compound & symmetry & case & functional & result \\
\hline
MoSeTe & R3m & 2D form, 2 layers & PBE+D3(BJ) & mean nearest-neighbour distance 2.596 Å; vertical height h between the lowest and highest atoms 10.12 Å; average interlayer spacing 6.628 Å \\
RuSeTe & Pmn2_1 & (100) surface, 9.9 Å film & PBE & mean nearest-neighbour distance 2.478 Å; slab thickness between the outermost nuclei 8.107 Å; minimum nearest-neighbour distance 2.351 Å \\
zinc-blende CdSe & F-43m & (110) surface, 4.3 Å film & PBEsol & mean nearest-neighbour distance 2.564 Å; slab thickness between the outermost nuclei 2.607 Å; minimum nearest-neighbour distance 2.564 Å \\
naumannite (Ag2Se) & - & (100) surface, 6.7 Å film & PBEsol & mean nearest-neighbour distance 2.606 Å; slab thickness between the outermost nuclei 5.305 Å; minimum nearest-neighbour distance 2.504 Å \\
Au & - & (111) surface, 7.1 Å film & PBEsol & mean nearest-neighbour distance 2.901 Å; slab thickness between the outermost nuclei 4.736 Å; minimum nearest-neighbour distance 2.901 Å \\
Li2PdAl intermetallic & F-43m & (110) surface, 6.5 Å film & PBE & mean nearest-neighbour distance 2.553 Å; slab thickness between the outermost nuclei 4.670 Å; minimum nearest-neighbour distance 2.442 Å \\
RbFe2Bi2 intermetallic & I4/mmm & (101) surface, 7.0 Å film & PBEsol & mean nearest-neighbour distance 2.710 Å; slab thickness between the outermost nuclei 5.967 Å; minimum nearest-neighbour distance 2.302 Å \\
rock-salt YS & - & (001) surface, 16.4 Å film & r2SCAN & mean nearest-neighbour distance 2.698 Å; slab thickness between the outermost nuclei 14.15 Å; minimum nearest-neighbour distance 2.604 Å \\
BeCdHgSe3 & P3m1 & (11-20) surface, 4.1 Å film & r2SCAN & mean nearest-neighbour distance 2.372 Å; slab thickness between the outermost nuclei 2.817 Å; minimum nearest-neighbour distance 2.147 Å \\
rutile IrO2 & - & (100) surface, 6.8 Å film & PBE & mean nearest-neighbour distance 1.970 Å; slab thickness between the outermost nuclei 6.591 Å; minimum nearest-neighbour distance 1.966 Å \\
Al5GaSe3S3 & - & 2D form & PBE & mean nearest-neighbour distance 2.375 Å; vertical height h between the lowest and highest atoms 5.055 Å; a 3.690 Å; average distance between Ga and its 4 nearest neighbours 2.433 Å; average distance between Al and its 4 nearest neighbours 2.453 Å \\
CaZrCo4Si4 & C2/m & (010) surface, 5.7 Å film & PBEsol & mean nearest-neighbour distance 2.340 Å; slab thickness between the outermost nuclei 4.337 Å; minimum nearest-neighbour distance 2.171 Å \\
TlIn intermetallic & R-3m & (11-20) surface, 8.7 Å film & PBE & mean nearest-neighbour distance 3.290 Å; slab thickness between the outermost nuclei 6.911 Å; minimum nearest-neighbour distance 3.154 Å \\
ZrN & - & (10-10) film, about 8 Å thick, with Nb for the outermost Zr & PBE & mean nearest-neighbour distance 2.213 Å; vertical height h between the lowest and highest atoms 6.685 Å; shortest interatomic distance between a substituted site and the remainder of the film 2.153 Å \\
osmium selenide OsSe2 & Pa-3 & (001) surface, 8.9 Å film & PBEsol & mean nearest-neighbour distance 2.391 Å; slab thickness between the outermost nuclei 7.361 Å; minimum nearest-neighbour distance 2.334 Å \\
PdNi intermetallic & R-3m & (10-10) surface, 5.4 Å film & PBE & mean nearest-neighbour distance 2.517 Å; slab thickness between the outermost nuclei 4.690 Å; minimum nearest-neighbour distance 2.427 Å \\